{"formula": "BaSc2O(BO3)2", "sg": "R32", "xc": "HSE06", "ε_inf": 2.52, "RI": 1.59, "Δn": 0.008, "reflectance in the transparent region below the gap": 0.052, "clamped-ion polarisability [Å³ per formula unit]": 17.1}
{"formula": "barium manganese iron fluoride (BaMnFeF7)", "sg": "P21/c", "xc": "r2SCAN+U and HSE06", "highest polar LO phonon frequency [1/cm]": 563}
{"formula": "Zn2GeSe4", "sg": "I-42m", "case": "evaluated at temperature T = 300 K", "xc": "r2SCAN", "median mean free path Λ of thermal energy carriers [nm]": 87, "median velocity of the phonons responsible for heat conduction [km s⁻¹]": 2.1, "thermal-conductivity-weighted median phonon lifetime [ps]": 40}
{"formula": "copper cobalt zirconium sulfide (CuCoZrS4)", "sg": "Imma", "xc": "r2SCAN + SOC", "remark": "The undoped crystal's own electrons and holes change the coefficient by 10 μV/K or more up to 10¹⁸ per cm³ at 300 K, up to 10²⁰ at 600 K and up to 10²⁰ at 900 K, and the second set's often at heavier doping and lower temperature too. Those values, of which some even have their sign reversed, hang on the gap, and on giving electrons and holes the same relaxation time. r2SCAN usually makes a gap too narrow", "intrinsic thermopower at 300 K [uV/K]": -54, "intrinsic thermopower at 600 K [uV/K]": -38, "intrinsic thermopower at 900 K [uV/K]": -36}